Q: What does r²SCAN+rVV10 give for wurtzite AlN with In on 16.7% of the cation sites, with the dopants filling whole columns along c (stress-free, Al40In8N48 cell, uniform polarization reversal through the layered hexagonal structure) (remark: this method missed its lab check; real films switch at far lower fields)?
A: The intrinsic coercive field from the maximum slope of the switching path, forward is 38.3 MV/cm and the intrinsic coercive field from the maximum slope of the switching path, backward is 38.3 MV/cm.